First-principles data

Formula, Symmetry, Case, Theory, Remark, net μ_spin per cell [Bohr magnetons], Maximum spin magnetic moment on a single atom [Bohr magnetons]
Hf2PtNiGe2, P-4m2, "Au_Ni, 1 in 4", optB88-vdW, doubtful, 0.185, 0.016